DFT results

crystal, space group, method, calculated smallest direct gap [eV]
InGa₂P₃, "I4̄m2, No. 119", HSE06@PBE, 2.019
tetragonal BaC₂, "I4/mmm, No. 139", LAK, 2.683